Formula  Space group  Case  Method  Remark  Result
PAsO4  Pnma, orthorhombic  (001) in-plane biaxial strain of -2.4%  r²SCAN+rVV10  -  strain energy 5.617 meV per atom; average of the two in-plane principal stresses (tension taken as positive) -3.100 GPa
W2Mo2Se7Te  P3m1, trigonal  (0001) in-plane biaxial strain of -1.5%  GFN1-xTB (tight binding)  -  strain energy 4.781 meV per atom; average of the two in-plane principal stresses (tension taken as positive) -2.753 GPa
MnFeNi6  P4/mmm, tetragonal  (100) in-plane biaxial strain of +1.5%  MACE-MPA-0 (machine-learned potential)  -  strain energy 4.108 meV per atom; average of the two in-plane principal stresses (tension taken as positive) 3.739 GPa
ordered Cd0.5Hg0.5Se  P3m1, trigonal  (0001) in-plane biaxial strain of -0.5%  Stillinger-Weber (force field)  -  strain energy 0.452 meV per atom; average of the two in-plane principal stresses (tension taken as positive) -0.514 GPa
Ni2Ge  Pnma, orthorhombic  (100) in-plane biaxial strain of +1%  PET-MAD-S 1.6 (machine-learned potential)  -  strain energy 1.696 meV per atom; average of the two in-plane principal stresses (tension taken as positive) 2.423 GPa
Pb6SnSe7  I4/mmm  -2% uniaxial strain along [001]  MACE-MPA-0 (machine-learned potential)  -  strain energy 3.817 meV per atom; uniaxial stress (tension positive) -2.129 GPa
24R-SiC  R3m, rhombohedral  +1.5% (0001) biaxial strain, out-of-plane dimension fixed  Tersoff (force field)  -  strain energy 8.469 meV per atom; average of the two in-plane principal stresses (tension taken as positive) 8.680 GPa
CsAuBr2Cl  Cm, monoclinic  (100) in-plane biaxial strain of -1%  PBEsol  -  strain energy 0.755 meV per atom; average of the two in-plane principal stresses (tension taken as positive) -0.338 GPa
Fe9CoPt2  P2/m, monoclinic  shear strain of +2.4% between the [001] and [010] directions  PET-OMat-S (machine-learned potential)  -  strain energy 2.012 meV per atom; shearing stress (τ) 2.129 GPa
TaNb2WC4  Pmm2, orthorhombic  +4.5% (001) biaxial strain, out-of-plane dimension fixed  MACE-MPA-0 (machine-learned potential)  -  strain energy 100.8 meV per atom; average of the two in-plane principal stresses (tension taken as positive) 28.18 GPa
Co2Cu2Al  Imm2, orthorhombic  -0.5% strain applied along the [100] axis  EAM (force field)  doubtful: it relaxed to a cell whose proportions differ from the given one's by over 8%  strain energy 0.094 meV per atom; uniaxial stress (tension positive) -0.497 GPa
SnGeSi2O8  Cmm2, orthorhombic  -3% strain applied along the [100] axis  rigid-ion Morse (force field)  -  strain energy 11.23 meV per atom; uniaxial stress (tension positive) -13.03 GPa
Ga5AlP4As2  Cm, monoclinic  (100) in-plane biaxial strain of -1.5%  PBEsol  -  strain energy 4.130 meV per atom; average of the two in-plane principal stresses (tension taken as positive) -2.051 GPa
Nb5O12  C2, monoclinic  (100) in-plane biaxial strain of -0.8%  PBE  -  strain energy 0.608 meV per atom; average of the two in-plane principal stresses (tension taken as positive) -0.785 GPa
Cd2MgSe3  P3m1  +4.5% uniaxial strain along [1-100]  PBE  doubtful: it includes the strain energy of another functional's geometry  strain energy 1.797 meV per atom
Ti3Mo3C2N4  P-3m1, trigonal  shear strain of +2.4% between the [11-20] and [1-100] directions  PET-OMat-S (machine-learned potential)  -  strain energy 2.696 meV per atom; shearing stress (τ) 3.541 GPa
Hf2NiCu  Amm2, orthorhombic  (010) in-plane biaxial strain of +1.6%  PET-OMat-S (machine-learned potential)  -  strain energy 4.554 meV per atom; average of the two in-plane principal stresses (tension taken as positive) 2.671 GPa
Pt5TlSi  P4/mmm, tetragonal  (001) in-plane biaxial strain of +1.5%  SevenNet-0 (machine-learned potential)  -  strain energy 3.760 meV per atom; average of the two in-plane principal stresses (tension taken as positive) 2.347 GPa
GeSiN2O  Cm  -3.6% biaxial strain in the (001) plane  PBEsol  -  strain energy 29.58 meV per atom; average of the two in-plane principal stresses (tension taken as positive) -10.53 GPa
GeBr4  P21/c  +4.5% biaxial strain in the (001) plane  rev-vdW-DF2  -  strain energy 4.926 meV per atom; average of the two in-plane principal stresses (tension taken as positive) 0.441 GPa
CoNiSi2  P21  +2% uniaxial strain along [001], other dimensions held  MACE-MPA-0 (machine-learned potential)  -  strain energy 4.184 meV per atom; uniaxial stress (tension positive) 5.875 GPa
In2GaAl3P6  P-4m2  -1% biaxial strain in the (110) plane  GFN1-xTB (tight binding)  -  strain energy 1.365 meV per atom; average of the two in-plane principal stresses (tension taken as positive) -0.975 GPa
α-Sn2P2O7  P21/c, monoclinic  (001) in-plane biaxial strain of -1.5%  MACE-MPA-0 (machine-learned potential)  -  strain energy 1.479 meV per atom; average of the two in-plane principal stresses (tension taken as positive) -0.972 GPa
LiOH  R3m, rhombohedral  -1.5% strain applied along the [0001] axis  SevenNet-l3i5 (machine-learned potential)  -  strain energy 0.478 meV per atom; uniaxial stress (tension positive) -1.252 GPa
rhombohedral BaTiO3  -  uniaxial [1-100] strain of -3.6%, laterally clamped  PBE  doubtful  strain energy 14.15 meV per atom
NiCu4Zn5  P4/mmm, tetragonal  +1.6% (001) biaxial strain, out-of-plane dimension fixed  PET-OMat-S (machine-learned potential)  -  strain energy 4.670 meV per atom; average of the two in-plane principal stresses (tension taken as positive) 3.495 GPa
GaAlO3  Cm, monoclinic  (001) in-plane biaxial strain of -1.6%  PET-MAD-S 1.6 (machine-learned potential)  -  strain energy 6.127 meV per atom; average of the two in-plane principal stresses (tension taken as positive) -6.233 GPa
Sc2InN3  C2/m, monoclinic  +1.6% (001) biaxial strain, out-of-plane dimension fixed  PET-OMAD-S (machine-learned potential)  -  strain energy 8.220 meV per atom; average of the two in-plane principal stresses (tension taken as positive) 6.802 GPa
In2NAs  Pmn21  +1.2% biaxial strain in the (001) plane  PW91  doubtful  strain energy 2.324 meV per atom
WMoIrPt  Pmm2, orthorhombic  +1% strain applied along the [001] axis  MACE-MPA-0 (machine-learned potential)  -  strain energy 2.165 meV per atom; uniaxial stress (tension positive) 4.543 GPa
NbVO5  Cm, monoclinic  -3.6% (001) biaxial strain, out-of-plane dimension fixed  r²SCAN  -  strain energy 44.99 meV per atom; average of the two in-plane principal stresses (tension taken as positive) -16.03 GPa
Ba2Cu2PSb  P-6m2, hexagonal  +2% (0001) biaxial strain, out-of-plane dimension fixed  PET-OMat-S (machine-learned potential)  -  strain energy 8.038 meV per atom; average of the two in-plane principal stresses (tension taken as positive) 2.264 GPa